Calculated properties

A Zn atom (neighbours O at 1.97, 1.98, 2.12 and 2.17 Å; H at 1.72 Å; nearest metal Ga at 2.69 Å; 1.72 Å from the defect) at an O vacancy holding one H (charge -1; as H on metal; the missing O was bonded to 2 Ga and 1 Zn; nearest metals Ga at 1.6 Å, Ga at 1.6 Å, Zn at 2.3 Å, Ga at 2.9 Å and Ga at 3.1 Å) in amorphous Ga-Zn oxide (Ga:Zn = 5:1) was studied in LAK on r²SCAN geometries (remark: such values missed their lab check; a learned potential made the glass; metals trap two of the electrons), where its quadrupole coupling C_Q of ⁶⁷Zn equals 19.6 MHz and its field-gradient asymmetry η equals 0.86.
Within LAK on r²SCAN geometries, a Zn atom (bonded to 4 O; 3.78 Å from the defect) at an O vacancy (charge +2; the missing O was bonded to 1 In and 3 Zn; nearest metals Zn at 2.0 Å, Zn at 2.2 Å, Zn at 2.5 Å, In at 2.6 Å and In at 3.3 Å) in amorphous In-Zn oxide (In:Zn = 1:5) (remark: such values missed their lab check; a learned potential made the glass; the sign means little, as η is near 1) is found to have a quadrupole coupling C_Q of ⁶⁷Zn of -20.0 MHz.
Within LAK on r²SCAN geometries, a Zn atom (bonded to 4 O; 3.97 Å from the defect) at an O vacancy holding one H (charge -1; as H on metal; the missing O was bonded to 1 In and 2 Zn; nearest metals Zn at 1.8 Å, In at 2.4 Å, Zn at 2.4 Å, In at 3.4 Å and Zn at 3.7 Å) in amorphous In-Zn oxide (In:Zn = 1:1) (remark: such values missed their lab check; a learned potential made the glass; it may ionize in a larger cell; metals trap two of the electrons, and in HSE06 such forms are almost never as stable as charge +1) is found to have a quadrupole coupling C_Q of ⁶⁷Zn of -25.0 MHz.
Within HSE06 on r²SCAN geometries, a Zn atom (with a share of the trapped electrons; neighbours O at 1.94, 1.96 and 2.06 Å; nearest metal In at 2.65 Å; 4.12 Å from the defect) at interstitial H (charge -1; as a hydroxyl; nearest metals In at 2.5 Å, In at 2.6 Å, In at 2.6 Å, In at 2.8 Å and In at 2.9 Å) in In-Zn-O in the amorphous phase (In:Zn at. ratio 5:1) (remark: such values missed their lab check; a learned potential made the glass; it may ionize in a larger cell; metals trap two of the electrons, and in HSE06 such forms are almost never as stable as charge +1) is found to have a quadrupole coupling C_Q of ⁶⁷Zn of -18.1 MHz and a field-gradient asymmetry η of 0.23.
Within HSE06 on r²SCAN geometries, a Zn atom (bonded to 4 O; 3.15 Å from the defect) at an O vacancy (charge 0; the missing O was bonded to 1 Ga and 3 Zn; nearest metals Ga at 1.5 Å, Zn at 1.6 Å, Zn at 2.7 Å, Zn at 2.8 Å and Zn at 3.1 Å) in Ga-Zn-O in the amorphous phase (Ga:Zn at. ratio 1:5) (remark: such values missed their lab check; a learned potential made the glass) is found to have a quadrupole coupling C_Q of ⁶⁷Zn of -7.9 MHz.
A Zn atom (bonded to 4 O at 1.88 to 2.19 Å) in In-Zn-O in the amorphous phase (In:Zn at. ratio 1:3) (pristine, quenched model 6) was studied in LAK on r²SCAN geometries (remark: such values missed their lab check; a learned potential made the glass), where its quadrupole coupling C_Q of ⁶⁷Zn equals 31.3 MHz.
A Zn atom (bonded to 4 O; 3.07 Å from the defect) at an O vacancy holding two H (charge 0; as two H on metals; the missing O was bonded to 1 Ga and 3 Zn; nearest metals Ga at 1.8 Å, Zn at 2.1 Å, Zn at 2.2 Å, Zn at 3.1 Å and Zn at 3.2 Å) in amorphous Ga-Zn oxide (Ga:Zn = 1:2) was studied in HSE06 on r²SCAN geometries (remark: such values missed their lab check; a learned potential made the glass; includes a lasting rearrangement of the glass), where its quadrupole coupling C_Q of ⁶⁷Zn equals 12.9 MHz.
A Zn atom (bonded to 4 O; 3.74 Å from the defect) at an O vacancy with one H 4.0 Å away (charge -1; as H on metal; the missing O was bonded to 2 Ga and 2 Zn; the metals nearest to the vacant site are Ga at 1.3 Å, Zn at 1.8 Å, Zn at 2.1 Å, Zn at 3.2 Å and Zn at 3.4 Å) in amorphous Ga-Zn oxide (Ga:Zn = 1:1) was studied in HSE06 on r²SCAN geometries (remark: such values missed their lab check; a learned potential made the glass; metals trap two of the electrons), where its quadrupole coupling C_Q of ⁶⁷Zn equals 16.4 MHz.
Within DFT (r2SCAN), a Zn atom (bonded to 4 O; 3.57 Å from the defect) at an O vacancy (charge 0; the missing O was bonded to 3 Ga; nearest metals Ga at 1.4 Å, Ga at 1.6 Å, Ga at 2.0 Å, Zn at 3.4 Å and Ga at 3.5 Å) in Ga-Zn-O in the amorphous phase (Ga:Zn at. ratio 2:1) (remark: such values missed their lab check; a learned potential made the glass) is found to have a quadrupole coupling C_Q of ⁶⁷Zn of -25.8 MHz and a field-gradient asymmetry η of 0.66.
A Zn atom (bonded to 4 O at 1.92 to 2.08 Å) (the higher in coupling of 2 such) in In-Zn-O in the amorphous phase (In:Zn at. ratio 1:2) (pristine, quenched model 3) was studied in LAK on r²SCAN geometries (remark: such values missed their lab check; a learned potential made the glass), where its quadrupole coupling C_Q of ⁶⁷Zn equals 44.3 MHz.
A Zn atom (bonded to 4 O; 2.83 Å from the defect) at an O vacancy (charge +2; the missing O was bonded to 2 Ga and 1 Zn; nearest metals Ga at 1.4 Å, Zn at 2.2 Å, Ga at 2.5 Å, Zn at 2.7 Å and Zn at 2.8 Å) in amorphous 2:1:3 indium-gallium-zinc oxide was studied in HSE06 on r²SCAN geometries (remark: such values missed their lab check; a learned potential made the glass; includes a lasting rearrangement of the glass), where its quadrupole coupling C_Q of ⁶⁷Zn equals -21.0 MHz.
A Zn atom (bonded to 4 O; 2.74 Å from the defect) at interstitial H (charge +1; as a hydroxyl; nearest metals In at 2.6 Å, In at 2.6 Å, In at 2.6 Å, Zn at 2.7 Å and Zn at 3.0 Å) in a-InGaZnO4 obtained at a quenching rate of 3 K ps⁻¹ was studied in LAK on r²SCAN geometries (remark: such values missed their lab check; a learned potential made the glass), where its quadrupole coupling C_Q of ⁶⁷Zn equals 19.3 MHz.